Simulation summary

gaseous OsF2, name: osmium difluoride | ωB97M-V//ωB97X-D3(BJ) (remark: the triplet is spin-contaminated, so the true gap may differ much) | electronic energy of the triplet relative to the quintet 0.44 eV
non-crystalline InGaZnO4, Zn atom (bonded to 4 O; 3.72 Å from the defect) at interstitial H (charge +1; as a hydroxyl; nearest metals Zn at 2.3 Å, Ga at 2.4 Å, Zn at 2.8 Å, In at 3.0 Å and Ga at 3.1 Å) | r2SCAN meta-GGA (remark: not checked against measurements; a learned potential made the glass; the structure isn't a minimum in HSE06; includes a lasting rearrangement of the glass; without the cell's charged background, about 0.2 eV higher per unit of positive charge; with the core hole its sign may differ) | initial-state Zn 1s binding-energy shift (relative to its element's mean in the defect-free film) 0.11 eV | initial-state Zn 1s binding-energy shift (relative to the same atom without the defect) 0.08 eV
the gas-phase reaction MoO2Br2 + Si(OCH3)(OSiH3)3 → MoO(OSi(OSiH3)3)(CH3O)Br2, second reactant: a molecular model of a methoxy group; surface modeled: silica | PW6B95-D3(BJ)//ωB97X-D3(BJ) (remark: not checked against measurements) | reaction enthalpy at 298 K -68.1 kJ/mol
p(2×2)-O/Ir(111) (0.25 ML, fcc hollow), C atom (in C9H15Pt; bonded to H, 2 C and Pt, and to Ir of the surface) of the adsorbed product of the step Pt(MeCp)Me3 → C9H15Pt* + H* (Pt(MeCp)Me3 dissociates at a C-H bond of the ring's methyl), 0.98 nm⁻² coverage | PBEsol ΔSCF on r2SCAN+rVV10 geometries (remark: its lab check passed, but had no case like this; the product may have lower forms) | core-level C 1s binding energy (from the Fermi level, calibrated to one measured line) 284.44 eV